First-principles data

W5MoN6 [P3m1] (+2.25% shear strain between [0001] and [1-100]) was studied in PET-OMAD-S (machine-learned potential), where its energy relative to the unstrained cell equals 1.251 meV/atom and its shear stress equals 1.627 GPa.